{"formula": "SrFe2P4O14", "sg": "P-1, no. 2", "case": "under biaxial strain of +3% in the (001) plane", "xc": "DFT (PBEsol)", "remark": "not the ground state", "maximum distance from Fe to its first-shell neighbors [Å]": 2.153, "perpendicular strain ε_⊥ along the (001) normal [%]": -2.390}
{"formula": "MnFe2Co2Ni7", "sg": "Amm2, no. 38", "case": "under biaxial strain of -3.6% in the (001) plane", "xc": "DFT (PBEsol)", "maximum distance from Fe to its first-shell neighbors [Å]": 2.533, "perpendicular strain ε_⊥ along the (001) normal [%]": 2.586}
{"formula": "MnFePtPd", "sg": "Pmmm, no. 47", "xc": "DFT (PBEsol)", "maximum distance from Fe to its first-shell neighbors [Å]": 2.714}
{"formula": "MnFe2Co", "sg": "Cmmm, no. 65", "xc": "DFT (PBEsol)", "maximum distance from Fe to its first-shell neighbors [Å]": 2.418}